Calculated properties

PBEsol run on InBPSb (P3m1), (11-20) surface, 3.9 Å film finished: VBM depth below vacuum = 5.2 eV
r2SCAN+D3(BJ) run on In₂TeS, 2D slab finished: VBM depth below vacuum = 6.0 eV
LAK run on Al4GeO8 (C2/m), (001) surface, 7.6 Å film finished: VBM depth below vacuum = 6.9 eV
PBE+D3(BJ) run on Ga₂TeSe (No. 8), 2D slab, 1-layer (remark: doubtful) finished: VBM depth below vacuum = 5.3 eV
PBEsol run on Ga2Se3, (010) film, about 12 Å thick, with Te for the outermost Se finished: VBM depth below vacuum = 5.2 eV
WC run on Cd2Hg3ZnTe6 (Cm), (010) surface, 6.7 Å film finished: VBM depth below vacuum = 5.2 eV
PBE0@PBE run on (100) BAlN₂ surface (No. 31), thickness t = 12.7 Å finished: VBM depth below vacuum = 6.2 eV
PBE run on (100) GeSi₃ surface (No. 10), 19.2 Å layer with hydrogen surface passivation finished: VBM depth below vacuum = 4.6 eV